Computed values

| crystal | symmetry | system | functional | result |
|---|---|---|---|---|
| hexagonal Mg6MnAs2 | #189 | +0.75% uniaxial deformation along [0001] | GGA-PBEsol | mean lateral strain ε_lat -0.221 % |
| trigonal Co3CuAl4 | #156 | - | r²SCAN | density of states within about 0.2 eV of the Fermi energy 0.414 states/eV per atom; electron spin polarization in an energy window around EF -27.20 %; max. atomic spin moment ms 1.835 μ_B |